Simulation summary

transfer of one H atom from adsorbed cyclo[CH2CH2CHCHCH] to the Si-terminated (111) face of CoSi2 to leave adsorbed CpH / rev-vdW-DF2 (remark: not checked against measurements) / reaction energy at infinite separation of the adsorbed species: 0.14 eV
low-density non-crystalline InGaZnO4 (mass density 4.75 g/cm³), O atom (bonded to 2 In and 1 Zn; 3.27 Å from the defect) at interstitial H (charge -1; as H on metal; nearest metals In at 1.7 Å, In at 3.0 Å, Ga at 3.2 Å, In at 3.3 Å and Zn at 3.6 Å) / DFT-r2SCAN (remark: such values missed their lab check; a learned potential made the glass; usually not the lowest form at this charge) / ¹⁷O C_Q: 5.82 MHz / η (EFG): 0.58
gaseous MoMeF, name: fluoro(methyl)molybdenum / ωB97M-V//ωB97X-D3(BJ) (remark: not checked against measurements; a ground state's spin is unsure) / adiabatic electron affinity (AEA): 0.93 eV / negative-ion vertical detachment energy: 1.86 eV
bare (111) face of copper, inhibitor layer of aniline (bound by aniline → C6H6N* + ½ H2), 1.48 nm² cell / r2SCAN+rVV10 (remark: this method missed its lab check on layers' densities and losses) / reaction energy per additional molecule on increasing the coverage from 4 to 4.7 nm⁻²: -0.06 eV
Ti3AlC(001)/m-HfO2(001)/Ti3AlC(001) stack, Al atom (bonded to 1 O at 1.83 Å and 8 Ti at 2.67 to 3.16 Å; bonded to the added O; 4.1 Å into the electrode from the electrode's outer plane) at interstitial O (4.1 Å into the electrode from the electrode's outer plane) in a stack / LAK ΔSCF on r2SCAN geometries (remark: atoms' shifts narrowly missed their lab check; one small model of the interface; the stack's own moments are left out) / EB(Al 2p) relative to EF, calibrated to one measured peak: 72.56 eV
gas-phase protolysis TiCpCl3 + HCOOH → Ti(HCOO)CpCl2 + HCl / ωB97M-V//ωB97X-D3(BJ) / Eckart tunneling correction factor for the highest transition state at 100 °C: 1 / Eckart tunneling correction factor for the highest transition state at 200 °C: 1 / Eckart tunneling correction factor for the highest transition state at 300 °C: 1 / Eckart tunneling correction factor for the highest transition state at 400 °C: 1
amorphous In-Ga-Zn-O (In:Ga:Zn = 1:4:1), O atom (bonded to 2 In and 2 Ga; to 1 In and 2 Ga without the defect; 2.21 Å from the defect) at an O vacancy (charge 0; the missing O was bonded to 1 In and 2 Ga; nearest metals Ga at 1.3 Å, Ga at 1.6 Å, In at 2.2 Å, In at 3.4 Å and Ga at 3.4 Å) / HSE06 on r2SCAN geometries (remark: such values missed their lab check; a learned potential made the glass) / ¹⁷O C_Q: -3.82 MHz
amorphous InGa3Zn2O8 capped with amorphous Al2O3, O atom (bonded to 1 H at 0.98 Å, 1 Ga at 1.99 Å, 1 Zn at 2.17 Å and 1 In at 2.44 Å; bonded to the added H; 4.0 Å into the amorphous InGa3Zn2O8 from the interface) at Hf on Ga's site with added H (charge +2; 2.5 Å into the amorphous InGa3Zn2O8 from the interface) in a stack / DFT-HSE06 (remark: one small model of the interface; includes a wider rearrangement of the stack) / oxygen partial atomic charge (IAO scheme, ground state): -0.84 e
Mg atom dissolved interstitially in amorphous Al2O3, charge +2, Fermi level at mid-gap, mean over cells' lowest sites / HSE06 on r2SCAN geometries (remark: not checked against measurements; a learned potential made the glass) / solution energy with a gas-phase Mg atom as reference: -4.04 eV
overlayer of N atoms on TiSi(210) (Si termination, b < c < a), 0.97 nm² cell / rev-vdW-DF2 (remark: the surface itself rearranges) / WF at 10.3 per nm²: 5.08 eV / mean Bader charge per adsorbate at 10.3 per nm²: -1.82 e
polar orthorhombic HfO2 [No. 29], gadolinium incorporated on the hafnium sublattice / r2SCAN with HSE06 band edges + a polaron self-interaction correction (remark: a charge may not be stable; such peaks were too low in GaN; this method missed its lab check on levels) / vertical emission energy for radiative electron capture by the 0 state: 4.10 eV
2×1 reconstruction of the clean Si(001) surface, reaction NH3(g) → NH2* + H* (dissociative adsorption; NH2 goes to the Si atom and H to the Ge atom) at the two atoms of one dimer (bare Si and bare Ge), 2.36 nm² cell / HSE06-D3(BJ)//r2SCAN+rVV10 (remark: not checked against measurements) / ΔE_ads before reaction (negative if bound): -1.67 eV / reaction energy relative to the separated reactants: -1.85 eV
PdSc [No. 221] / DFT-r2SCAN (remark: not checked against measurements) / (ħω_p)²: 46.1 eV²
the product complex of the gas-phase abstraction MoCl5 + SiH3 → MoCl4 + SiH3Cl, triplet / PBE0-D3(BJ)//ωB97X-D3(BJ) (remark: not checked against measurements) / ΔH(298 K) relative to separated reactants: -286.3 kJ mol⁻¹
hydroxylated hexagonal La2O3(0001) slab with a surface OH concentration of 10.0 nm⁻², reaction HfCl4 → HfCl3* + Cl*, 1.20 nm² cell / HSE06-D3(BJ)//r2SCAN+rVV10 (remark: not checked against measurements; other bonds change too; the slab has a lower form; the surface has many forms, and lower ones may exist) / ΔE_rxn (separated reactants → adsorbed products): -4.56 eV
4H-SiC [No. 186], boron incorporated on the silicon sublattice complexed with interstitial fluorine, 4H polytype, charge 0, Cs symmetry, local vibrational mode: the highest of 4 / DFT-r2SCAN (remark: the structure may be metastable in r2SCAN; may lie within the host's longitudinal optical band) / harmonic frequency: 968 1/cm / harmonic wavenumber ν̃ after ¹¹B → ¹⁰B isotope substitution of the defect boron atom: 971 1/cm